First-principles data

Within HSE06, CdSiPBi [I2_12_12_1] is found to have a theoretical band gap of 0.35 eV.
Within MGGAC, ZrMo2O8 [Pmn21] is found to have a theoretical smallest direct gap of 3.949 eV.
Within r2SCAN, MgAu2Zn [P4/mmm] is found to have a resistivity times mean free path, ρλ (along c) of 8.664 10⁻¹⁶ Ω m².
BaAu2Sn [R-3m] was studied in r2SCAN, where its formation energy equals -0.61 eV/atom.
NiAs-type scandium monotelluride ((11-20) in-plane biaxial strain of -1%) was studied in LDA, where its lowest optical phonon at the zone centre (negative if imaginary) equals 127.3 cm⁻¹.
MgGa2Te3Se [P1] was studied in PBEsol, where its lowest optical phonon at the zone centre (negative if imaginary) equals 55.76 cm⁻¹, its mean electronic relative permittivity equals 8.752 and its long-wavelength refractive index (mean over directions) equals 2.958.
Rb2CdF2Cl2 [I4/mmm] was studied in BEEF-vdW (remark: without LO-TO splitting), where its highest zone-center phonon frequency equals 275 cm-1.
Ag4CuGaAs [P4/mmm] was studied in SevenNet-0 (machine-learned potential) (remark: doubtful: it relaxed to a cell whose proportions differ from the given one's by over 8%), where its lowest optical phonon at the zone centre (negative if imaginary) equals 53.30 cm⁻¹.
Within r2SCAN, MoPdNi2Ge2 [P4mm] (-1% strain applied along the [001] axis) is found to have a mean transverse strain of 0.419 %.
Hf2TiPt9 [P-3m1] was studied in r2SCAN, where its theoretical band gap equals 0.00 eV.
W5Ti3 [Pm] was studied in EAM (force field), where its volume equals 17.1 Å³/atom.
Within r2SCAN, Sc2RuNi [Fm-3m] is found to have a formation energy of -0.60 eV/atom.
Within r2SCAN, Ta2Pd [P4/nmm] (+1.5% [001]/[100] shear strain) is found to have a lowest optical phonon at the zone centre (negative if imaginary) of 80.36 cm⁻¹.
Within TASK, LiBiW2O8 [I-4] is found to have a mean electron effective mass of 1.34 m_e.
Rb2LiRhBr6 [P-3m1] (+1% strain applied along the [11-20] axis) was studied in r2SCAN (remark: without LO-TO splitting), where its highest zone-center phonon frequency equals 288 cm-1.
CuSn5 [Cmmm] (at the lattice parameters of AgSn5) was studied in AM05, where its density of states within about 0.2 eV of the Fermi level equals 0.511 states/eV per atom.
Rb2ThSnS4 [P2/m] was studied in MGGAC (remark: doubtful), where its hole mass (harmonic mean over directions) equals 0.597 m_e.
BaAu5 [F-43m] was studied in r2SCAN, where its formation energy equals -0.41 eV/atom.
Within PBEsol, La4Ag3Zn [P4/mmm] (under 8 GPa) is found to have a density of states within about 0.2 eV of the Fermi level of 0.982 states/eV per atom.
HfW4S10 [C2/m] was studied in rMS-RPBEl (remark: doubtful: it includes the strain energy of another functional's geometry), where its formation energy equals -0.64 eV/atom.
W3Ta2C5 [P-6m2] was studied in r²SCAN+SOC, where its formation energy equals -0.25 eV/atom.
Sc3VO4Br4 [Fmm2] (at 6 GPa) was studied in r²SCAN+D3(BJ), where its volume equals 17.6 Å³/atom.
Within PBEsol, ZrSc7Sn4 [I-42m] (remark: without LO-TO splitting) is found to have a highest zone-center phonon frequency of 268 cm-1.
Within HSEsol, Au2AgSn [Pm] (on the lattice of Au2InSn) is found to have a theoretical band gap of 0.00 eV.